[DD-RSH-CAM] luzonite Ga₀.₇₅Al₀.₂₅As, Mo atom occupying a Ga lattice site, chemically ordered alloy: PL FWHM (300 K, electron capture, initial charge +1) = 0.25 eV
[DD-RSH-CAM] ordered Ga₀.₈₇₅Al₀.₁₂₅As (F4̄3m, #216), Pt atom occupying an Al lattice site, chemically ordered alloy: PL FWHM (300 K, electron capture, initial charge 0) = 0.19 eV